First-principles data

α-Al2O3 in R-3c, rhombohedral, Pb_Al defect, in its lowest form at each charge by hybrid DFT (HSE06) (remark: the supercell may bias an open shell's anisotropy; not checked against measurements) => biaxial strain coefficient of the formation energy, (001) plane, tensile strain positive, charge state q = 0 -478 meV/%, strain derivative of the defect formation energy under uniaxial tension along [100], charge state 0 -168 meV/%
O vacancy complexed with added hydrogen near the interface of a Si4O5N2 film with its Si(001) substrate, 4.7 Å into the amorphous Si4O5N2 from interface 1 by hybrid DFT (HSE06) (remark: one site in one model; this method missed its lab check) => isotropic 29Si hyperfine splitting constant of the atom bearing the most spin density, in the 0 charge state -1035.9 MHz